compound  symmetry  case  functional  remark  result
TiNb2Ga2  #127  Ta_{Ti} center, 1/6 substitution  HSE06 hybrid DFT  -  substitution energy E_sub -0.2 eV
Cd2ZnS2Te  P3m1  Ga substituting for Cd (next to 4 S), 1 in 8  r2SCAN meta-GGA  -  unit-cell edge length a 4.189 Å; unit cell dimension c 10.37 Å; average nearest-neighbor distance at the 4-coordinate dopant site 2.363 Å; change in average atomic volume -0.508 %
Ge2O3  -  neutral Ge vacancy (3-fold site) in a sheet, 30-atom cell, Ge-rich  PET-MAD-S 1.6+D3(BJ) (machine-learned potential)  -  formation energy 3.6 eV
ScNi2P2  #164  Vac_{Ni}⁰ center, 30 atoms per supercell  PBEsol+DMFT  -  maximum long-time d-shell magnetic moment in the paramagnetic phase 0.088 μB; largest instantaneous d-electron local moment 1.032 μB
Ca4Ir4RuAu3  #10  -  r2SCAN meta-GGA  -  density of electronic states g(E) within roughly 0.4 eV on either side of the Fermi level 0.627 states/eV per atom; shear modulus (VRH average) 52.94 GPa; E_Hill 140.7 GPa; energy of mixing ΔE_mix (reference states: CaIrAu and CaIrRu, both in space group Imma) -24.66 meV/atom; polycrystalline Poisson's ratio ν (Hill average) 0.329; speed of sound (longitudinal, polycrystalline) 4.172 km/s
V8W  I4/mmm  (101) surface, 11.3 Å film  WC  doubtful: it includes the strain energy of another functional's geometry  E_surf 3.0 J/m²
MgScRhZn  #216  (110) slab, 6.8 Å thick  r2SCAN meta-GGA  -  E_surf 1.3 J/m²
L12 AuCu3  Pm-3m  Sc substituting for Cu, 1 in 24  r2SCAN meta-GGA  -  unit-cell edge length a 3.760 Å; average nearest-neighbor distance at the 12-coordinate dopant site 2.723 Å; change in average atomic volume 2.186 %